{"formula": "gaseous InMe2(OH)", "xc": "PBE0-D3(BJ)", "shortest In-C distance, centre to ligand [angstrom]": 2.138, "longest center-to-ligand In-C distance [angstrom]": 2.148, "distance from the central In to the ligand O atom [angstrom]": 2.010, "IAO atomic charge at the In centre [e]": 1.13, "net atomic charge of the central indium atom by Bader partitioning [e]": 1.39}
{"formula": "gaseous In(allyl)2⁺", "case": "singlet, cation of: bis(allyl)indium", "xc": "ωB97X-D3(BJ)", "shortest centre–ligand In–C bond distance [angstrom]": 2.093, "longest centre–ligand distance r_max(In–C) [angstrom]": 3.485, "allyl-In-allyl angle [degrees]": 116}
{"formula": "gaseous InMePh⁺", "case": "singlet, cation of: methyl(phenyl)indium", "xc": "ωB97X-D3(BJ)", "shortest centre–ligand In–C bond distance [angstrom]": 2.061, "longest centre–ligand distance r_max(In–C) [angstrom]": 2.081, "angle C-In-C [deg]": 180}
{"formula": "gaseous InMe2(OSiH3)⁺", "case": "doublet, cation of: dimethyl(siloxo)indium", "xc": "ωB97X-D3(BJ)", "shortest centre–ligand In–C bond distance [angstrom]": 2.087, "longest centre–ligand distance r_max(In–C) [angstrom]": 2.487, "In–O interatomic distance [angstrom]": 1.894, "angle C-In-C [deg]": 104, "minimum bond angle θ(C–In–O) [deg]": 98, "max. bond angle C-In-O [deg]": 158}
{"formula": "gaseous In(C5Me5)⁺", "case": "doublet, cation of: (pentamethylcyclopentadienyl)indium", "xc": "ωB97X-D3(BJ)", "shortest centre–ligand In–C bond distance [angstrom]": 2.913, "longest centre–ligand distance r_max(In–C) [angstrom]": 2.939}
{"formula": "gaseous [In(CF3)3]2", "xc": "PBE0-D3(BJ)", "shortest In-C distance, centre to ligand [angstrom]": 2.208, "longest center-to-ligand In-C distance [angstrom]": 2.245, "IAO atomic charge at the In centre [e]": 0.82, "net atomic charge of the central indium atom by Bader partitioning [e]": 1.40, "d(M···M), M = central atom [angstrom]": 4.469}
{"formula": "gaseous InMe2(iBu)⁺", "case": "doublet, cation of: isobutyldimethylindium", "xc": "ωB97X-D3(BJ)", "shortest centre–ligand In–C bond distance [angstrom]": 2.095, "longest centre–ligand distance r_max(In–C) [angstrom]": 2.525, "minimum C-In-C angle [deg]": 98, "largest C–In–C bond angle [deg]": 160}
{"formula": "gaseous InEt3⁺", "case": "doublet, cation of: triethylindium", "xc": "ωB97X-D3(BJ)", "shortest centre–ligand In–C bond distance [angstrom]": 2.111, "longest centre–ligand distance r_max(In–C) [angstrom]": 2.520, "minimum C-In-C angle [deg]": 97, "largest C–In–C bond angle [deg]": 162}
{"formula": "gaseous InMe3⁺", "case": "doublet, cation of: trimethylindium (TMIn)", "xc": "ωB97X-D3(BJ)", "shortest centre–ligand In–C bond distance [angstrom]": 2.088, "longest centre–ligand distance r_max(In–C) [angstrom]": 2.590, "minimum C-In-C angle [deg]": 96, "largest C–In–C bond angle [deg]": 167}
{"formula": "gaseous In(C5Me5)Me2", "case": "name: dimethyl(pentamethylcyclopentadienyl)indium", "xc": "ωB97X-D3(BJ)", "shortest centre–ligand In–C bond distance [angstrom]": 2.134, "longest centre–ligand distance r_max(In–C) [angstrom]": 3.178, "angle C-In-C [deg]": 131, "smallest C-In-C5Me5 angle [degrees]": 94, "largest C-In-C5Me5 angle [degrees]": 134}
{"formula": "gaseous InMe(dmp)⁺", "case": "singlet, cation of: (3-dimethylaminopropyl)(methyl)indium", "xc": "ωB97X-D3(BJ)", "shortest centre–ligand In–C bond distance [angstrom]": 2.094, "longest centre–ligand distance r_max(In–C) [angstrom]": 2.110, "In–N interatomic distance [angstrom]": 2.292, "angle C-In-C [deg]": 166, "minimum bond angle θ(C–In–N) [deg]": 85, "max. bond angle C-In-N [deg]": 109}
{"formula": "gaseous InMe2(dmp)", "case": "dmp: 3-dimethylaminopropyl", "xc": "PBE0-D3(BJ)", "shortest In-C distance, centre to ligand [angstrom]": 2.176, "longest center-to-ligand In-C distance [angstrom]": 2.196, "distance from the central In to the ligand N atom [angstrom]": 2.426, "IAO atomic charge at the In centre [e]": 0.88, "net atomic charge of the central indium atom by Bader partitioning [e]": 1.26}
{"formula": "gaseous InMe3(C2H4)⁻", "case": "doublet, anion of: (ethylene)trimethylindium", "xc": "ωB97X-D3(BJ)", "shortest centre–ligand In–C bond distance [angstrom]": 2.211, "longest centre–ligand distance r_max(In–C) [angstrom]": 3.080, "minimum C-In-C angle [deg]": 111, "largest C–In–C bond angle [deg]": 112, "smallest C-In-C2H4 angle [degrees]": 100, "largest C-In-C2H4 angle [degrees]": 122}
{"formula": "gaseous In(CF3)3⁺", "case": "doublet, cation of: tris(trifluoromethyl)indium", "xc": "ωB97X-D3(BJ)", "shortest centre–ligand In–C bond distance [angstrom]": 2.186, "longest centre–ligand distance r_max(In–C) [angstrom]": 2.715, "minimum C-In-C angle [deg]": 94, "largest C–In–C bond angle [deg]": 172}
{"formula": "gaseous InMe2(StBu)⁻", "case": "doublet, anion of: (tert-butanethiolato)dimethylindium", "xc": "ωB97X-D3(BJ)", "shortest centre–ligand In–C bond distance [angstrom]": 2.212, "longest centre–ligand distance r_max(In–C) [angstrom]": 2.223, "In–S interatomic distance [angstrom]": 2.528, "angle C-In-C [deg]": 111, "minimum bond angle θ(C–In–S) [deg]": 100, "max. bond angle C-In-S [deg]": 109}
{"formula": "gaseous InMe(iBu)", "case": "name: isobutyl(methyl)indium", "xc": "ωB97X-D3(BJ)", "shortest centre–ligand In–C bond distance [angstrom]": 2.184, "longest centre–ligand distance r_max(In–C) [angstrom]": 2.199, "angle C-In-C [deg]": 123}